DFT results

According to PBEsol, Ti5Se4 [I4/m] (at p = 7.5 GPa) has a density of states within about 0.2 eV of the Fermi level of 0.647 states/eV per atom.